## Na4Ag2O (I4/mmm), (110) face
r2SCAN results
specific surface energy: 0.30 J/m²

## Sc2SbBr2 (P-3m1), wavelength: 555, thickness: 200
PBEsol results
lowest plasma energy ħω_p over all polarisations: 0.51 eV
plasma frequency anisotropy ωp,mid/ωp,max along the principal axes: 1
reflectance at 555 nm: 21 %
Q_LSP (−ε′/ε″) at 555 nm: 0.00
CIE L*: 52
a* (CIE 1976 L*a*b*): -2

## MgZr2N3 (Immm)
r2SCAN results
calculated density: 5.94 g/cm³
energy above the lowest-energy combination of other phases: 19 meV/atom
cohesive energy of the solid: 6.30 eV/atom
total DOS at the Fermi energy: 0.20 per eV per atom

## Ta3As2 (I4/mmm)
r2SCAN+rVV10 results
shear elastic modulus: 88 GPa
Young's modulus of elasticity: 211 GPa

## ordered Sn0.5Ge0.5S (P21/m)
r2SCAN+rVV10 results
calculated density: 4.66 g/cm³
energy above the lowest-energy combination of other phases: 20 meV/atom
cohesive energy of the solid: 3.81 eV/atom

## YIn11N12 (Cmc21)
a fit to the RPA's screening (on r2SCAN's bands) results
reciprocal screening length: 1.29 Å⁻¹

## PaMn2 (Fd-3m)
r2SCAN results
largest atomic magnetic moment: 2.75 μ_B
magnetisation μ0M: 0.96 T
magnitude of the spin polarisation P at the Fermi energy: 41 %

## Ca4LaBiTa2O12 (R3), (10-11) face
r2SCAN results
remark: perhaps lowered by a distortion
specific surface energy: 1.11 J/m²

## LaRhC (P42/mmc), (113) face
r2SCAN results
E_vac − EF: 2.70 eV

## ZnGa2GeAs4 (I-4)
r2SCAN+rVV10 results
net spin moment: 0.00 Bohr magnetons per atom

## NbO2 (P21/c), (010) face
r2SCAN+rVV10 results
E_vac − EF: 4.70 eV

## CaIrO3 (Cmcm), (011) surface
r2SCAN results
E_vac − EF: 4.92 eV

## Na6MnO4 (P63mc)
HSE06 results
computed bandgap: 1.96 eV

## MnAlAsSe (R3m)
r2SCAN results
computed bandgap: 0.65 eV

## InRh3S6 (I41/amd), temperature: 900, bands: hse06, carriers: holes, doping: 19
phonons at Γ and the response to a field (r2SCAN+rVV10) results
low-frequency dielectric constant used as input to AMSET: 14.0
effective polar optical phonon energy: 21 meV

## RbInP (C2/m)
G0W0 with spin-orbit coupling results
computed bandgap: 1.35 eV